| Crystal | Case | Method | Remark | Result |
|---|---|---|---|---|
| aqueous wet-etch step in which two HF together break the Mo-O bond of the MoO₃ model MoO₂(OH)-OMoO₂OH | microsolvated by 3 additional H2O, c(preassociated etchant) = 1 mol/L, entering ligand first adds to the metal center | PBE0-D3(BJ)/SMD//B3LYP-D4 | this method missed its lab check; includes the metal's uptake of water; the metal may hold too few waters; forms with a further bridge, which can be much lower, were left out | Gibbs energy of the third intermediate relative to the separated reactants (with the bond whole and a new group other than water on the metal, 25 °C) -4.8 kJ/mol; Gibbs energy of the product complex relative to the separated reactants (25 °C) 9.6 kJ/mol |
| HF-mediated Si–O bond scission in the SiO₂ model cluster Si(OSiH₃)F₂-OSiH₃ in water | 6 additional explicit water molecules, 1 M etchant, associative mechanism | ωB97M-V/C-PCM//B3LYP-D4 | this method missed its lab check | Gibbs energy of the third intermediate relative to the separated reactants (adduct, 25 °C) 37.3 kJ/mol; Gibbs energy of the fourth transition state relative to the separated reactants (Si-O breaks, 25 °C) 49.1 kJ/mol; Gibbs energy of the product complex relative to the separated reactants (25 °C) 38.9 kJ/mol |
| aqueous-phase scission of the germanium–oxygen bond in Ge(OH)F₂-OGe(OH)₃ (a molecular model for GeO₂) by the HF₂⁻ ion | 3 additional explicit water molecules, 1 M etchant, associative mechanism | r2SCAN-D4/SMD//B3LYP-D4 | this method missed its lab check | Gibbs energy of the third intermediate relative to the separated reactants (adduct, 25 °C) -63.2 kJ/mol; Gibbs energy of the fourth transition state relative to the separated reactants (Ge-O breaks, 25 °C) -39.5 kJ/mol; Gibbs energy of the product complex relative to the separated reactants (25 °C) -70.2 kJ/mol |
| silicon nitride wet-etch step in which water, aided by H₃PO₄, cleaves the Si-N bond of the model cluster Si(NH₂)F₂-NHSiH₃ in aqueous solution | 3 additional explicit water molecules, 1 M etchant, associative mechanism | ωB97M-V/SMD//B3LYP-D4 | this method missed its lab check | Gibbs energy of the third intermediate relative to the separated reactants (adduct, 25 °C) -50.8 kJ/mol; Gibbs energy of the fourth intermediate relative to the separated reactants (adduct, 25 °C) -60.1 kJ/mol; Gibbs energy of the fifth transition state relative to the separated reactants (Si-O breaks, 25 °C) 1.7 kJ/mol; Gibbs energy of the fifth intermediate relative to the separated reactants (adduct, 25 °C) -27.8 kJ/mol; Gibbs energy of the sixth transition state relative to the separated reactants (Si-O forms, 25 °C) 0.6 kJ/mol; Gibbs energy of the sixth intermediate relative to the separated reactants (adduct, 25 °C) -47.6 kJ/mol |
| the aqueous cleavage of the Si-O bond of Si(NH2)2(OH)-OSiH3 (a cluster model of silicon oxynitride) by HF | 3 further explicit waters, etchant at 1 mol/L, associative path | r2SCAN-D4/SMD//B3LYP-D4 | this method missed its lab check | Gibbs energy of the third intermediate relative to the separated reactants (adduct, 25 °C) -57.9 kJ/mol; Gibbs energy of the fourth transition state relative to the separated reactants (Si-F forms, 25 °C) -22.0 kJ/mol; Gibbs energy of the fourth intermediate relative to the separated reactants (adduct, 25 °C) -74.6 kJ/mol; Gibbs energy of the fifth transition state relative to the separated reactants (Si-O breaks, 25 °C) -10.5 kJ/mol; Gibbs energy of the product complex relative to the separated reactants (25 °C) -53.3 kJ/mol |
| Si–N bond rupture upon H₃PO₄ attack on the silicon nitride model compound Si(NH₂)₂F-NH₂ in aqueous media | 3 additional explicit water molecules, 1 M etchant, associative mechanism | ωB97M-V/SMD//B3LYP-D4 | this method missed its lab check | Gibbs energy of the third intermediate relative to the separated reactants (adduct, 25 °C) -49.7 kJ/mol; Gibbs energy of the fourth intermediate relative to the separated reactants (adduct, 25 °C) -74.7 kJ/mol; Gibbs energy of the fifth transition state relative to the separated reactants (3 H transfers, 25 °C) -66.4 kJ/mol; Gibbs energy of the fifth intermediate relative to the separated reactants (adduct, 25 °C) -119.7 kJ/mol; Gibbs energy of the sixth transition state relative to the separated reactants (Si-N breaks, 25 °C) -78.4 kJ/mol; Gibbs energy of the product complex relative to the separated reactants (25 °C) -113.6 kJ/mol |
| hydrolytic cleavage of the silicon–oxygen bond of the SiO₂ model compound SiF₃-OSi(OH)₃ facilitated by aqueous NH₃ | 3 additional explicit water molecules, 1 M etchant, associative mechanism | PBE0-D3(BJ)/SMD//B3LYP-D4 | this method missed its lab check | Gibbs energy of the third intermediate relative to the separated reactants (adduct, 25 °C) -17.4 kJ/mol; Gibbs energy of the fourth transition state relative to the separated reactants (3 H transfers, 25 °C) 14.4 kJ/mol; Gibbs energy of the fourth intermediate relative to the separated reactants (adduct, 25 °C) 8.1 kJ/mol; Gibbs energy of the fifth transition state relative to the separated reactants (Si-O breaks, 25 °C) 13.4 kJ/mol; Gibbs energy of the product complex relative to the separated reactants (25 °C) -43.5 kJ/mol |
| the aqueous cleavage of the Y-O bond of YCl2(H2O)-OY(OH)2(H2O) (a cluster model of Y2O3) by HF2⁻ | 3 further explicit waters, etchant at 1 mol/L, a path on which the metal first binds the new group | PBE0-D3(BJ)/SMD//B3LYP-D4 | this method missed its lab check; includes the metal's uptake of water; the metal may hold too few waters; forms with a further bridge, which can be much lower, were left out | Gibbs energy of the third intermediate relative to the separated reactants (with the bond whole and a new group other than water on the metal, 25 °C) -110.3 kJ/mol; Gibbs energy of the fourth transition state relative to the separated reactants (Y-O breaks, 25 °C) -97.9 kJ/mol; Gibbs energy of the product complex relative to the separated reactants (25 °C) -102.9 kJ/mol |